thermal ALD of TiSi2 on Si-terminated C54-TiSi2(111) from Ti(CH3CH(CH3)O)4, then SiHCl3, then H2, doses: 10 Pa for 2 s then 100 Pa for 10 s then 100 Pa for 10 s, with 5 s purges; a mean-field microkinetic model on RPBE//rev-vdW-DF2 (worse than guessing on published processes) (remark: this model missed its lab check; the model has no sink for the precursor's carbon, so any that stays limits growth; saturation is unsure, as dense layers rebuild the surface; no growth of TiSi2; that may be false, as this functional puts deposition too far uphill; not yet steady); net Si GPC at 300 °C -0.0078 atoms/nm²; net Ti GPC at 300 °C 0.00 atoms/nm²; net Si GPC at 400 °C 0.00 atoms/nm²; net Ti GPC at 400 °C -0.0093 atoms/nm²
WSi₂ film grown by thermal ALD from sequential WBr₅ and SiH₂I₂ exposures, in that order, on Si-terminated tetragonal-phase WSi₂(112), doses: 10 Pa for 2 s then 100 Pa for 10 s, with 5 s purges; a mean-field microkinetic model on r2SCAN+rVV10//rev-vdW-DF2 (worse than guessing on published processes) (remark: this model missed its lab check; growth from the precursor alone may be false; some by-products' volatility is assumed; saturation is unsure, as dense layers rebuild the surface; etching; that may be false, as this functional puts deposition too far uphill); net Si GPC at 300 °C -0.45 atoms/nm²; net W GPC at 300 °C -0.22 atoms/nm²; net Si GPC at 400 °C -1.6 atoms/nm²; net W GPC at 400 °C -0.82 atoms/nm²
thermal ALD of TaSi2 on Si-terminated TaSi2(10-12) from TaI5, then SiH3N(CH3)2, doses: 10 Pa for 2 s then 100 Pa for 10 s, with 5 s purges; a mean-field microkinetic model on optB88-vdW//rev-vdW-DF2 (worse than guessing on published processes) (remark: this model missed its lab check; growth from the precursor alone may be false; some by-products' volatility is assumed; saturation is unsure, as dense layers rebuild the surface; etching, with solid C favoured; that may be false, as this functional puts deposition too far uphill; the amount may depend on the film's assumed reach); net Si GPC at 400 °C -10 atoms/nm²; net Ta GPC at 400 °C -5.0 atoms/nm²